Simulation summary

When monoclinic (VO)2(SeO3)2·5H2O (space group No. 15) is calculated with r2SCAN+U+rVV10, the mean V Bader volume is 7.2 Å³, the mean H Bader volume is 1.7 Å³, the mean Se Bader volume is 14.3 Å³ and the mean O Bader volume is 15.8 Å³. We ran r2SCAN+rVV10 on triclinic C15H14Cl2CuN6O2 (space group No. 2) and found that its mean Cu Bader volume is 11.6 Å³, its mean C Bader volume is 10.1 Å³, its mean O Bader volume is 13.1 Å³, its mean N Bader volume is 11.4 Å³, its mean H Bader volume is 6.3 Å³ and its mean Cl Bader volume is 30.9 Å³. We ran r2SCAN on monoclinic O4Y2Zn (space group No. 12) and found that its mean Y Bader volume is 12.3 Å³, its mean Zn Bader volume is 13.6 Å³ and its mean O Bader volume is 14.9 Å³. When tetragonal NiRh2W (space group No. 139) is calculated with r2SCAN, the mean W Bader volume is 13.3 Å³, the mean Ni Bader volume is 10.8 Å³ and the mean Rh Bader volume is 14.7 Å³. When tetragonal In2YZn2 (space group No. 139) is calculated with r2SCAN, the mean Y Bader volume is 18.4 Å³, the mean Zn Bader volume is 19.7 Å³ and the mean In Bader volume is 23.9 Å³. We ran r2SCAN+U on cubic Ba2NpO6Ru (space group No. 225) and found that its mean Ba Bader volume is 22.6 Å³, its mean Np Bader volume is 15.3 Å³, its mean Ru Bader volume is 10.7 Å³ and its mean O Bader volume is 12.8 Å³. When NaSrMnH6 (space group F-43m) is calculated with r2SCAN, the mean Na Bader volume is 9.5 Å³, the mean Sr Bader volume is 18.4 Å³, the mean Mn Bader volume is 11.1 Å³ and the mean H Bader volume is 10.4 Å³. When monoclinic Cl8Hg2Os (space group No. 12) is calculated with r2SCAN+rVV10, the mean Hg Bader volume is 23.4 Å³, the mean Os Bader volume is 13.6 Å³ and the mean Cl Bader volume is 28.9 Å³. We ran r2SCAN+rVV10 on K3Ce3TiS8 (space group R-3m) and found that its mean K Bader volume is 21.4 Å³, its mean Ce Bader volume is 20.5 Å³, its mean Ti Bader volume is 9.5 Å³ and its mean S Bader volume is 33.4 Å³. When tetragonal AlCo5Sc4 (space group No. 123) is calculated with r2SCAN, the mean Sc Bader volume is 10.5 Å³, the mean Co Bader volume is 19.3 Å³ and the mean Al Bader volume is 8.1 Å³. We ran r2SCAN on tetragonal MnNbPd6 (space group No. 123) and found that its mean Nb Bader volume is 12.5 Å³, its mean Mn Bader volume is 11.3 Å³ and its mean Pd Bader volume is 16.2 Å³. We ran r2SCAN on tetragonal AgCLa2Ru (space group No. 123) and found that its mean La Bader volume is 22.6 Å³, its mean Ru Bader volume is 24.5 Å³, its mean Ag Bader volume is 29.4 Å³ and its mean C Bader volume is 12.8 Å³.